gas-phase reaction InMe2(hfac) → InMe2 + hfac, hfac: hexafluoroacetylacetonato by a collision-limit estimate on CCSD(T)//PBE0-D3(BJ) (remark: not checked against measurements) -> upper bound on log10(k∞/s⁻¹) at 200 °C -27.1, upper bound on log10(k∞/s⁻¹) at 300 °C -18.8, upper bound on log10(k∞/s⁻¹) at 400 °C -13.0
5-layer stack of BN in Ab Ca Ac Ca Ab stacking, stacking listed bottom to top, anions in uppercase by rev-vdW-DF2 with spin-orbit coupling (remark: not checked against measurements) -> ΔV (electrostatic potential averaged over atomic sites, layer 2 − layer 1, counted from the bottom) -105.0 mV, ΔV (electrostatic potential averaged over atomic sites, layer 3 − layer 2, counted from the bottom) -0.6 mV, ΔV (electrostatic potential averaged over atomic sites, layer 4 − layer 3, counted from the bottom) 0.6 mV, ΔV (electrostatic potential averaged over atomic sites, layer 5 − layer 4, counted from the bottom) 105.0 mV
alpha-quartz SiO2 (P3221), interstitial Ag by DFT-HSE06 (remark: a lower state may be missing; this method missed its lab check) -> lower end of the stable charge-state range -1 e
Cl-Si(100)(2×1) with one Si-Cl bond on each dimer atom, one impact of a neutral 15 eV Ar atom, incident along the normal, aimed at a point 0.1 Å from the middle of the widest gap between the top atoms, on a line that passes 1.90 Å from Si 1.2 Å below the top and 0.15 Å from Si 2.5 Å below the top, slab at 0 K, at the moment of the greatest force on the projectile by PBEsol on r2SCAN geometries (remark: not checked against measurements; one trajectory, not a mean) -> relative potential energy (reference: substrate at rest, projectile far from the surface) 8.53 eV